HSEsol predicts that Ba₃NiO₄ (space group R3̄c) (+1.2% axial strain in the [112̄0] direction) has an average volume per atom of 17.8 Å3/atom.
LDA gives GaAl₂P₂As (space group P3m1) (under 2 GPa) a computed direct gap Eg,dir of 1.534 eV.
PET-MAD-S 1.6 (machine-learned potential) predicts that Ti4InAlC2 (space group P-6m2) has an average volume per atom of 14.4 Å3/atom.
SOGGA11 gives Al7PSb6 (space group I-4m2) a harmonic mean of the directional hole effective masses of 0.202 m0.
r2SCAN gives scandium vanadate (ScVO₄) (space group Cmcm) (at the lattice parameters of AlVO₄) an average nearest-neighbor distance of 1.739 Å and a mean bond length between the Sc site and its 6 nearest neighbours of 2.024 Å.
r2SCAN gives ZrCo₂Ge (space group Immm) a magnetic moment per atom of 0.50 μB/atom.
r2SCAN predicts that Ca₄RuIrRh₂N₄ (space group Fmmm) has a Ru–neighbour distance averaged over the 2 closest atoms of 1.861 Å.
rVV10 gives Sn3S3Se2Te (space group P3m1) (on the lattice of Zr3S3Se2Te) a computed band gap Eg of 0.00 eV.